At the PBEsol level, the band of the symmetric Si-C stretch of CH3 bonded to Si (mixed with the symmetric Si-O stretch of O bonded to two Si; one mode per cell) at the reacting site after the step O-H* + SiMe3(NMe2) → O-SiMe3* + HNMe2 on α-quartz SiO2(0001) covered with geminal silanols at a density of 9.7 nm⁻² (1.4 nm² per periodic cell) (remark: not checked against measurements; the product may have lower forms; less sure, as it couples to atoms that were held; rough, from few k-points) shows an absolute IR intensity A per cell (E ∥ surface, both directions summed) of 23 km/mol.
According to PBEsol, the band of the antisymmetric N-C stretch of CH3 bonded to N (2 modes per cell) at the reacting site after the step N-H* + Hf(NMe2)4 → N-Hf(NMe2)3* + HNMe2 on β-Si3N4(0001) covered with NH2 (6.0 nm⁻²) and NH (6.0 nm⁻²) (1.5 nm² per periodic cell) (remark: not checked against measurements; the product may have lower forms) has an out-of-plane IR intensity per cell of 13 km/mol.